compound, case, theory, effective coordination number of Mg, mean bond length of Mg [Å], effective coordination number of Zr, mean bond length of Zr [Å], effective coordination number of Hf, mean bond length of Hf [Å]
Mg-doped monoclinic Hf0.25Zr0.75O2 (P21/c) with Mg on 6.25% of cation sites and charge-compensating vacancies on 3.12% of O sites, "σ = 0, single SQS configuration, Zr23Hf7Mg2O62", r2SCAN+rVV10, 5.7, 2.110, 6.5, 2.133, 6.6, 2.122